DFT results

r2SCAN+rVV10 run on Ru/o-Hf0.5Zr0.5O2/Ru stack in short circuit ((111)-oriented Pca2_1 film, (0001)-oriented metal), 6 cation planes thick, ordered alloy, hcp Ru strained to fit the film, abrupt single-domain model, polarization counted from cubic fluorite, with 1/2 O added and 1/2 H added for each outermost cation at its top interface, polarized toward the top interface, planes counted from the interface that the polarization points away from (remark: not checked against measurements; the film became distorted at an interface) finished: layer-projected DOS at the Fermi energy, cation layer 1 = 0.080 per eV per cation, layer-projected DOS at the Fermi energy, cation layer 2 = 0.0046 per eV per cation, layer-projected DOS at the Fermi energy, cation layer 3 = 0.00020 per eV per cation, layer-projected DOS at the Fermi energy, cation layer 4 = 7.7e-05 per eV per cation, layer-projected DOS at the Fermi energy, cation layer 5 = 0.0014 per eV per cation, layer-projected DOS at the Fermi energy, cation layer 6 = 0.022 per eV per cation
r2SCAN+rVV10 run on W/o-Hf0.5Zr0.5O2/W stack in short circuit ((001)-oriented Pca2_1 film, (110)-oriented metal), 4 cation planes thick, ordered alloy, bcc W strained to fit the film, abrupt single-domain model, polarization counted from cubic fluorite, planes counted from the interface that the polarization points away from (remark: not checked against measurements) finished: layer-projected DOS at the Fermi energy, cation layer 1 = 0.095 per eV per cation, layer-projected DOS at the Fermi energy, cation layer 2 = 0.0055 per eV per cation, layer-projected DOS at the Fermi energy, cation layer 3 = 0.0089 per eV per cation, layer-projected DOS at the Fermi energy, cation layer 4 = 0.22 per eV per cation
r2SCAN+rVV10 run on Mo/o-Hf0.5Zr0.5O2/Mo stack in short circuit ((001)-oriented Pca2_1 film, (110)-oriented metal), 8 cation planes thick, ordered alloy, bcc Mo strained to fit the film, abrupt single-domain model, polarization counted from cubic fluorite, polarized from bottom to top, with one O vacancy between cation planes 6 and 7 from the bottom, on a site that is threefold in the bulk, one per 79 Å², neutral cell, planes counted from the interface that the polarization points away from (remark: not checked against measurements) finished: layer-projected DOS at the Fermi energy, cation layer 1 = 0.097 per eV per cation, layer-projected DOS at the Fermi energy, cation layer 2 = 0.0058 per eV per cation, layer-projected DOS at the Fermi energy, cation layer 3 = 0.00037 per eV per cation, layer-projected DOS at the Fermi energy, cation layer 4 = 0.00069 per eV per cation, layer-projected DOS at the Fermi energy, cation layer 5 = 0.012 per eV per cation, layer-projected DOS at the Fermi energy, cation layer 6 = 0.12 per eV per cation
r2SCAN+rVV10 run on a shorted capacitor of wurtzite Al0.67Sc0.33N (0001) between Al(111) electrodes, 8 cation planes thick, ordered alloy with zigzag chains of the rarer cation, fcc Al strained to fit the film, abrupt single-domain model, with 1/3 H added for each outermost cation at its top interface, polarized away from the top interface, planes counted from the interface that the polarization points away from (remark: not checked against measurements; an electrode reconstructed) finished: layer-projected DOS at the Fermi energy, cation layer 1 = 0.034 per eV per cation, layer-projected DOS at the Fermi energy, cation layer 2 = 0.0036 per eV per cation, layer-projected DOS at the Fermi energy, cation layer 3 = 0.00057 per eV per cation, layer-projected DOS at the Fermi energy, cation layer 4 = 9.7e-05 per eV per cation, layer-projected DOS at the Fermi energy, cation layer 5 = 0.00024 per eV per cation, layer-projected DOS at the Fermi energy, cation layer 6 = 0.00078 per eV per cation
r2SCAN+rVV10 run on shorted BaTiO3-based FeCAP (P4mm phase, (001) orientation) with Pt(001) electrodes, 25 cation planes thick, ending in TiO2, fcc Pt strained to fit the film, abrupt single-domain model, planes counted from the interface that the polarization points away from (remark: not checked against measurements) finished: layer-projected DOS at the Fermi energy, cation layer 1 = 0.12 per eV per cation, layer-projected DOS at the Fermi energy, cation layer 2 = 0.0077 per eV per cation, layer-projected DOS at the Fermi energy, cation layer 3 = 0.0096 per eV per cation, layer-projected DOS at the Fermi energy, cation layer 4 = 0.00021 per eV per cation, layer-projected DOS at the Fermi energy, cation layer 5 = 0.00068 per eV per cation, layer-projected DOS at the Fermi energy, cation layer 6 = 8.7e-06 per eV per cation
r2SCAN+rVV10 run on a shorted capacitor of polar (Pca21) HfO2 (001) between B-ended TiB2(0001) electrodes, 8 cation planes thick, AlB2-type TiB2 strained to fit the film, abrupt single-domain model, polarization counted from cubic fluorite, planes counted from the interface that the polarization points away from (remark: not checked against measurements) finished: layer-projected DOS at the Fermi energy, cation layer 1 = 0.053 per eV per cation, layer-projected DOS at the Fermi energy, cation layer 2 = 0.0023 per eV per cation, layer-projected DOS at the Fermi energy, cation layer 3 = 0.00012 per eV per cation, layer-projected DOS at the Fermi energy, cation layer 4 = 1e-05 per eV per cation, layer-projected DOS at the Fermi energy, cation layer 5 = 2.3e-05 per eV per cation, layer-projected DOS at the Fermi energy, cation layer 6 = 0.00029 per eV per cation